{"compound": "ordered IrNiSi0.5Ge1.5", "space_group": "Pm", "system": "+3% biaxial strain in (001), no Poisson relaxation", "method": "PBEsol", "density of states within about 0.2 eV of the Fermi energy [states/eV per atom]": 0.318, "strain energy per atom [meV per atom]": 30.29, "⟨σ_∥⟩ (tension positive) [GPa]": 10.93}
{"compound": "rock-salt HgTe", "space_group": "Fm-3m", "method": "PBE", "density of states within about 0.2 eV of the Fermi energy [states/eV per atom]": 0.635, "average band velocity magnitude at E_F [10⁵ m/s]": 7.567, "relative total energy (P3221 phase taken as zero) [meV per atom]": 92.59}
{"compound": "rock-salt tantalum(IV) carbide", "system": "uniaxial [001] strain of +3%", "method": "PBE", "density of states within about 0.2 eV of the Fermi energy [states/eV per atom]": 0.324, "average band velocity magnitude at E_F [10⁵ m/s]": 9.401, "uniaxial stress (+ tensile, − compressive) [GPa]": 18.80}
{"compound": "TaWCrC", "space_group": "P-3m1", "system": "uniaxial [0001] strain of +1.2%", "method": "vdW-DF-cx", "density of states within about 0.2 eV of the Fermi energy [states/eV per atom]": 0.829}
{"compound": "ThCr2Si2-type LaPd2As2", "method": "WC", "density of states within about 0.2 eV of the Fermi energy [states/eV per atom]": 0.334}
{"compound": "Zr2AlN", "space_group": "P63/mmc", "method": "PBE", "density of states within about 0.2 eV of the Fermi energy [states/eV per atom]": 0.380}
{"compound": "Mo2NbN3", "space_group": "P-6", "system": "uniaxial [0001] strain of +1.5%", "method": "revTPSS", "density of states within about 0.2 eV of the Fermi energy [states/eV per atom]": 0.799}
{"compound": "Cr2In", "space_group": "I4/mmm", "system": "+1.8% shear strain between [100] and [001]", "method": "r2SCAN", "density of states within about 0.2 eV of the Fermi energy [states/eV per atom]": 0.779, "average band velocity magnitude at E_F [10⁵ m/s]": 3.391, "strain energy per atom [meV per atom]": 1.417, "shear stress [GPa]": 1.744}
{"compound": "SmMn2Si2", "space_group": "I4/mmm", "system": "ε_biax = -2% in the (001) plane", "method": "r2SCAN", "density of states within about 0.2 eV of the Fermi energy [states/eV per atom]": 1.292, "spin polarisation near the Fermi level [%]": 43.04, "maximum local spin moment [μB]": 5.340}
{"compound": "GeSi3C3Sn", "space_group": "P3m1", "system": "ε_biax = -0.75% in the (10-10) plane", "method": "PBEsol", "density of states within about 0.2 eV of the Fermi energy [states/eV per atom]": 0.153, "strain energy per atom [meV per atom]": 1.597, "⟨σ_∥⟩ (tension positive) [GPa]": -2.370}
{"compound": "PdCdSb3", "space_group": "I4mm", "method": "rVV10", "remark": "doubtful", "density of states within about 0.2 eV of the Fermi energy [states/eV per atom]": 0.488}
{"compound": "SnSeTe", "space_group": "P3m1", "method": "LDA (VWN)", "density of states within about 0.2 eV of the Fermi energy [states/eV per atom]": 0.526}
{"compound": "NiAgCu4", "space_group": "R-3m", "method": "vdW-DF-cx", "remark": "doubtful: it relaxed to a cell whose proportions differ from the given one's by over 8%", "density of states within about 0.2 eV of the Fermi energy [states/eV per atom]": 0.471}
{"compound": "ZrSnS2Se2", "system": "sheet, -1.2% biaxial strain in its plane", "method": "PBE", "density of states within about 0.2 eV of the Fermi energy [states/eV per atom]": 0.153, "strain energy per atom [meV per atom]": 2.953, "mean normal membrane stress (tension positive) [N/m]": -0.946}
{"compound": "PtSeTe", "space_group": "P3m1", "system": "+2% uniaxial strain along [1-100]", "method": "PBE+D3(BJ)", "density of states within about 0.2 eV of the Fermi energy [states/eV per atom]": 0.335, "average band velocity magnitude at E_F [10⁵ m/s]": 5.413, "strain energy per atom [meV per atom]": 3.135, "uniaxial stress (+ tensile, − compressive) [GPa]": 2.386}
{"compound": "Pd5NiGe3", "space_group": "Amm2", "system": "ε_biax = -0.8% in the (001) plane", "method": "r2SCAN", "density of states within about 0.2 eV of the Fermi energy [states/eV per atom]": 0.228, "strain energy per atom [meV per atom]": 1.117, "⟨σ_∥⟩ (tension positive) [GPa]": -1.391}
{"compound": "MgGePBi", "space_group": "R3m", "system": "+1.6% strain along the [1-100] axis, no transverse cell relaxation", "method": "PBE", "remark": "doubtful", "density of states within about 0.2 eV of the Fermi energy [states/eV per atom]": 0.248}
{"compound": "barium ferroniobate (Ba2FeNbO6)", "space_group": "P4/mmm", "system": "ε_biax = -1.5% in the (001) plane", "method": "revTPSS", "remark": "not the ground state", "density of states within about 0.2 eV of the Fermi energy [states/eV per atom]": 0.234, "spin polarisation near the Fermi level [%]": -45.24, "maximum local spin moment [μB]": 3.383}
{"compound": "La2Co2AlAs", "space_group": "P4mm", "system": "ε_biax = +1.5% in the (001) plane", "method": "PW91", "density of states within about 0.2 eV of the Fermi energy [states/eV per atom]": 0.667, "spin polarisation near the Fermi level [%]": -0.33, "maximum local spin moment [μB]": 0.684}
{"compound": "AgCuNiBi", "space_group": "F-43m", "system": "constrained to the AgCuNiSn lattice", "method": "r2SCAN", "density of states within about 0.2 eV of the Fermi energy [states/eV per atom]": 0.304, "average band velocity magnitude at E_F [10⁵ m/s]": 7.566, "maximum local spin moment [μB]": 0.000}
{"compound": "WS2", "space_group": "P42/mnm", "method": "PBEsol", "density of states within about 0.2 eV of the Fermi energy [states/eV per atom]": 0.527}
{"compound": "CrMn2GaN", "space_group": "P4/mmm", "method": "rVV10", "density of states within about 0.2 eV of the Fermi energy [states/eV per atom]": 0.850, "spin polarisation near the Fermi level [%]": -5.16, "maximum local spin moment [μB]": 1.276}
{"compound": "MnNiP", "space_group": "P-62m", "system": "ε_biax = -0.8% in the (11-20) plane", "method": "PBEsol", "density of states within about 0.2 eV of the Fermi energy [states/eV per atom]": 0.621, "spin polarisation near the Fermi level [%]": -65.50, "maximum local spin moment [μB]": 2.249, "strain energy per atom [meV per atom]": 1.603, "⟨σ_∥⟩ (tension positive) [GPa]": -2.615}
{"compound": "YCo2Pb2", "space_group": "I4/mmm", "method": "PBEsol", "density of states within about 0.2 eV of the Fermi energy [states/eV per atom]": 0.837, "spin polarisation near the Fermi level [%]": 9.94, "maximum local spin moment [μB]": 0.674}
{"compound": "TiAl", "space_group": "R-3m", "method": "LDA", "density of states within about 0.2 eV of the Fermi energy [states/eV per atom]": 1.055, "average band velocity magnitude at E_F [10⁵ m/s]": 3.003, "relative total energy (P-6m2 phase taken as zero) [meV per atom]": 61.01}
{"compound": "TaVN2", "space_group": "P4/mmm", "method": "PBEsol", "density of states within about 0.2 eV of the Fermi energy [states/eV per atom]": 0.703, "spin polarisation near the Fermi level [%]": 18.28, "maximum local spin moment [μB]": 0.508}
{"compound": "Ag2Cu2PBr", "space_group": "P4mm", "method": "LDA", "density of states within about 0.2 eV of the Fermi energy [states/eV per atom]": 0.240}
{"compound": "SnReS2Te2", "space_group": "P-6m2", "method": "PBE", "density of states within about 0.2 eV of the Fermi energy [states/eV per atom]": 0.701}
{"compound": "rock-salt zirconium(III) nitride", "method": "PBEsol", "density of states within about 0.2 eV of the Fermi energy [states/eV per atom]": 0.326}
{"compound": "hexagonal close-packed elemental ruthenium", "method": "PBEsol+SOC", "density of states within about 0.2 eV of the Fermi energy [states/eV per atom]": 0.770, "average band velocity magnitude at E_F [10⁵ m/s]": 6.978}
{"compound": "AgInAu2Sn", "space_group": "P3m1", "method": "revPBE", "density of states within about 0.2 eV of the Fermi energy [states/eV per atom]": 0.356}
{"compound": "TaPtS2Se2", "space_group": "P-3m1", "system": "ε_biax = -1% in the (0001) plane", "method": "MS2", "density of states within about 0.2 eV of the Fermi energy [states/eV per atom]": 0.309}